Simulation summary

Formula	Symmetry	Case	Method	Remark	Bulk modulus B [GPa]
rubidium silver carbide RbAgC₂	P4₂/mmc	cell parameters taken from CsAgC₂	PET-OMAD-S (machine-learned potential)	-	22
rubidium tin antimonide Rb₂SnSb₂	Ibam	-	HSE06	-	15
Cd1 Cu2 S1 Se3 Si1	Cm	-	r2SCAN	-	70
Mn3PtNi4	I4/mmm	-	SevenNet-0 (machine-learned potential)	doubtful: it relaxed to a cell whose proportions differ from the given one's by over 8%	156
Nb4CrCuB4	P4/m	-	PET-OMat-S (machine-learned potential)	-	243
calcium manganese iodide Ca₂MnI₆	R-3	-	r2SCAN+rVV10	-	15
Hf1 Ni3 Pd1 Sb4 Ti2	Pm	-	PBEsol	-	112
hafnium platinum silicide Hf₂PtSi₂	C2/m	cell parameters taken from Hf₂NiSi₂	PBEsol	-	230
ordered W₀.₅Mo₀.₅Co	P4/mmm	-	PBEsol	-	295
CoPtPd₅ intermetallic	R3m	-	MACE-MPA-0 (machine-learned potential)	-	172
Mg₂HfIn intermetallic	P4/mmm	-	MACE-MPA-0 (machine-learned potential)	-	68
IrRuNi₄Al₆ intermetallic	I4mm	-	PBEsol	-	191
RuNi₂Cu₂Al₅ intermetallic	P4mm	-	PET-OMat-S (machine-learned potential)	-	146
potassium lanthanum titanium oxide KLaTi₂O₆	C2/m	-	SevenNet-l3i5+D3(BJ) (machine-learned potential)	-	94
rubidium potassium niobium oxide Rb₂KNbO₄	I-42m	-	r2SCAN	-	33
MoFeIr₂ intermetallic	Pmmm	cell parameters taken from CrFeIr₂	r2SCAN	-	351
Zn2Pd6B	Fm-3m	-	PBEsol	-	181
Ba₂ZnGa intermetallic	Imm2	-	PET-OMat-S (machine-learned potential)	-	23
tantalum niobium carbide Ta₅NbC₃	P31m	-	PET-OMAD-S (machine-learned potential)	-	223
ytterbium silver phosphide YbAg₂P₂	P-3m1	cell parameters taken from YbZn₂P₂	r2SCAN	-	106
V2GaC	P63/mmc	-	PBEsol	-	190
CuFe₃PtNi intermetallic	Pm	-	MACE-MPA-0 (machine-learned potential)	-	169
ordered Rb₁.₅K₀.₅ZnPb	Pm	cell parameters taken from Rb₃KCd₂Pb₂	PET-OMAD-S (machine-learned potential)	-	8
Al2 As3 Ga5 Sb4	R3m	-	PET-OMAD-S (machine-learned potential)	-	54